Calculated properties

At the r²SCAN with HSE06's shift level, amorphous Si25As5Se70 (remark: a learned potential made the glass; this method failed a lab check: Tauc gap, between like materials) shows a calculated E_g (Tauc) of 2.32 eV.

According to r²SCAN+rVV10, a-Hf–Zr–Si–O–N (20.9 at.% Hf, 7.9 at.% Zr, 5.5 at.% Si, 59.8 at.% O and 5.9 at.% N) (remark: a learned potential made the glass) has a mass density ρ_m of 7.553 g/cm³, an elastic modulus of 141 GPa, a mean cation coordination number of 5.91, an average bond length d_avg of 2.074 angstrom and a ΔE_f of -3.38 eV atom⁻¹.

According to r²SCAN with HSE06's shift, amorphous Si28Sb9Te63 (remark: a learned potential made the glass) has a n (λ = 1550 nm) of 3.195.

At the r²SCAN with HSE06's shift level, a-GeTeSe (atomic ratio Ge:Te:Se = 45:35:20) (remark: a learned potential made the glass) shows a n (λ = 1550 nm) of 4.401.

According to r²SCAN+rVV10, a-C:H (57 at.% C and 43 at.% H, mass density 1.825 g cm⁻³) (remark: a learned potential made the glass) has an elastic modulus of 126 GPa, a ⟨CN⟩ of 3.38, an average bond length d_avg of 1.475 angstrom, a ΔE_f of 0.146 eV atom⁻¹ and a pressure of 7.3 GPa.

According to r²SCAN with HSE06's shift, a-Si–Ba–O–N (34.8 at.% Si, 3 at.% Ba, 41 at.% O and 21.1 at.% N) (remark: a learned potential made the glass) has a calculated E_g (Tauc) of 5.36 eV and a n (λ = 633 nm) of 1.667.

According to r²SCAN with HSE06's shift, amorphous Ge38Ga19Se43 (remark: a learned potential made the glass) has a n (λ = 1550 nm) of 3.806.

According to r2SCAN, a-GeSbSe (atomic ratio Ge:Sb:Se = 28:36:36) (remark: a learned potential made the glass) has a dielectric constant κ (static) of 27.4.

At the r²SCAN+rVV10 level, a-SbTeSeS (atomic ratio Sb:Te:Se:S = 13:37:23:27) (remark: a learned potential made the glass) shows a mass density ρ_m of 4.747 g/cm³, an elastic modulus of 17.6 GPa, an average bond length d_avg of 2.574 angstrom and a ΔE_f of 0.0234 eV atom⁻¹.

According to r²SCAN with HSE06's shift, amorphous Al57Hf15Ti15Si13 oxide (remark: a learned potential made the glass) has a calculated E_g (Tauc) of 4.40 eV and a n (λ = 633 nm) of 1.822.

At the r²SCAN+rVV10 level, a-Y–Al–Hf–O–N (14.7 at.% Y, 14.3 at.% Al, 10.7 at.% Hf, 51.3 at.% O and 9 at.% N) (remark: a learned potential made the glass) shows a mass density ρ_m of 5.968 g/cm³, an elastic modulus of 137 GPa, a mean cation coordination number of 5.58, an average bond length d_avg of 2.121 angstrom and a ΔE_f of -3.28 eV atom⁻¹.

At the r²SCAN+rVV10 level, amorphous As31Ge17Se29Te23 (remark: a learned potential made the glass) shows a mass density ρ_m of 4.758 g/cm³, an elastic modulus of 18.4 GPa, a ⟨CN⟩ of 2.65, an average bond length d_avg of 2.505 angstrom and a ΔE_f of -0.0138 eV atom⁻¹.

At the r²SCAN with HSE06's shift level, a-SbTeSe (atomic ratio Sb:Te:Se = 46:21:33) (remark: a learned potential made the glass; this method failed a lab check: Tauc gap, between like materials) shows a calculated E_g (Tauc) of 0.852 eV.

At the r²SCAN with HSE06's shift level, a-Ta–Hf–Si–O (17.4 at.% Ta, 11 at.% Hf, 2.1 at.% Si and 69.6 at.% O) (remark: a learned potential made the glass) shows a calculated E_g (Tauc) of 4.93 eV and a n (λ = 633 nm) of 2.033.

According to r²SCAN+rVV10, a-Zr–Al–Ta–O (16.2 at.% Zr, 9.8 at.% Al, 7.7 at.% Ta and 66.3 at.% O) (remark: a learned potential made the glass) has a mass density ρ_m of 5.739 g/cm³, an elastic modulus of 131 GPa, a mean cation coordination number of 5.86, an average bond length d_avg of 2.029 angstrom and a ΔE_f of -3.38 eV atom⁻¹.

According to r²SCAN+rVV10, a-In–Zn–Sn–Zr–O (12.6 at.% In, 12.3 at.% Zn, 9.5 at.% Sn, 5.1 at.% Zr and 60.5 at.% O) (remark: a learned potential made the glass) has a mass density ρ_m of 6.325 g/cm³, an elastic modulus of 113 GPa, a mean cation coordination number of 5.42, an average bond length d_avg of 2.091 angstrom and a ΔE_f of -2.00 eV atom⁻¹.

At the r2SCAN level, a-Al–Zr–O (30.3 at.% Al, 8.1 at.% Zr and 61.6 at.% O) (remark: a learned potential made the glass) shows a dielectric constant κ (static) of 12.6.

According to r2SCAN, amorphous Ta64Zr36 oxide (remark: a learned potential made the glass) has a dielectric constant κ (static) of 21.8.

According to r²SCAN with HSE06's shift, a-GeAsTe (atomic ratio Ge:As:Te = 22:31:47) (remark: a learned potential made the glass; this method failed a lab check: Tauc gap, between like materials) has a calculated E_g (Tauc) of 0.596 eV.

According to r²SCAN with HSE06's shift, amorphous Al63Si21Y11Hf5 oxynitride with 30% N (remark: a learned potential made the glass) has a calculated E_g (Tauc) of 4.94 eV and a n (λ = 633 nm) of 1.839.

At the r²SCAN+rVV10 level, a-Nb–Ta–Hf–O (13.3 at.% Nb, 9.7 at.% Ta, 6.5 at.% Hf and 70.5 at.% O) (remark: a learned potential made the glass) shows a mass density ρ_m of 6.077 g/cm³, an elastic modulus of 83.2 GPa, a mean cation coordination number of 5.67, an average bond length d_avg of 1.987 angstrom and a ΔE_f of -3.06 eV atom⁻¹.

According to r2SCAN, a-GeSbTeSe (atomic ratio Ge:Sb:Te:Se = 13:8:20:59) (remark: a learned potential made the glass) has a dielectric constant κ (static) of 17.9.

According to r2SCAN, amorphous La44Si36Ta13Al7 oxynitride with 5% N (remark: a learned potential made the glass) has a formation energy E_f of -3.214 eV atom⁻¹.

According to r²SCAN with HSE06's shift, a-Al–Hf–Si–O–N (25.1 at.% Al, 11.7 at.% Hf, 5 at.% Si, 32.6 at.% O and 25.6 at.% N) (remark: a learned potential made the glass) has a calculated E_g (Tauc) of 4.15 eV and a n (λ = 633 nm) of 2.046.